Computed values

One impact of a neutral 50 eV Ar atom on bare Ge(100), with buckled dimers (p(2×2)) (incident along the normal, on a line that passes 0.78 Å from Ge 3.0 Å below the top and 1.28 Å from Ge 4.4 Å below the top, slab at 0 K, at the moment of the greatest force on the projectile) was studied in r2SCAN molecular dynamics (remark: one trajectory, not a mean), where its force on the projectile equals 70.9 eV/Å, its distance from the projectile to the nearest Ge atom equals 1.44 Å, its depth of the projectile (below the host's highest atom, negative above it) equals 1.98 Å and its kinetic energy of the projectile equals 20.41 eV.